r²SCAN predicts that Co₄FeNi₈ (C2/m) has an electronic density of states at the Fermi level N(E_F) of 0.82 per eV per atom.

r²SCAN gives AgLaZn (C2/m) an electronic density of states at the Fermi level N(E_F) of 0.69 per eV per atom.

r²SCAN gives Ga₃Pt₁₂V (P4/mmm) an electronic density of states at the Fermi level N(E_F) of 0.66 per eV per atom.

r²SCAN gives Cr₄MoNb (F4̄3m) an electronic density of states at the Fermi level N(E_F) of 1.14 per eV per atom.